SnO2:Nb (P42/mnm, 4.17% of the Sn sublattice, [Nb] = 1.1×10²¹ cm⁻³), periodically doped with neutral impurities, r2SCAN cell parameters from before doping, excluding SOC; HSE06 on r2SCAN geometries (remark: not checked against measurements); computed mean energy of the majority-spin Nb d level in the gap relative to the VBM: 2.94 eV; computed bottom edge of the Nb d level (majority spin) in the gap relative to the VBM: 2.93 eV; computed E_top(Nb d, majority spin, in gap) − E_VBM: 2.94 eV; occupation of the majority-spin Nb d level in the band gap: 100 %; Nb contribution to the Nb d level within the band gap, majority-spin channel: 76 %